Simulation summary

With r2SCAN on HSE06 geometries, we obtain for the complex formed by gallium substituting for silicon and a carbon vacancy in 4H-silicon carbide (4H polytype, charge 0, spin 1/2, on the hexagonal site of Si and the quasi-cubic site of C, about Cs symmetry, nucleus: Si with 3 C at 1.87 to 1.89 Å, with the most spin) a N↑ − N↓ in the atom's Voronoi cell of 0.385 electrons.
Calculations on the complex formed by sulfur substituting for oxygen and an oxygen vacancy in m-hafnium oxide (charge +1, spin 1/2, on the O site with 3 Hf at a mean 2.08 Å and the O site with 3 Hf at a mean 2.08 Å, about C1 symmetry, nucleus: Hf with 6 O at 2.03 to 2.28 Å and 1 S at 2.50 Å, 5.95 Å from the atom with the most spin) with DD-PBE0 on HSE06 geometries yield a N↑ − N↓ in the atom's Voronoi cell of 0.025 electrons.